First-principles data

| Crystal | Space group | Theory | Bulk modulus B [GPa] |
|---|---|---|---|
| Mg3ZnO4 | Cmmm | optB88-vdW | 152 |
| Sc₂AuGaGe₂ | #25 | MACE-MPA-0 (machine-learned potential) | 89 |